DFT results

Mo(110)-(2×1) with 0.5 ML of O in threefold hollow sites, surface Mo atom (bonded to O, H and 10 Mo; 1.2 Å below the adsorbate-free surface's top heavy atom; one of 2 alike) beside adsorbed atomic H, coverage 0.89 × 10¹⁴ cm⁻² by r2SCAN+rVV10 => bond length Mo-O 2.05 Å, bond length Mo-H 2.08 Å, shortest bond length Mo-Mo 2.60 Å, longest bond length Mo-Mo 3.21 Å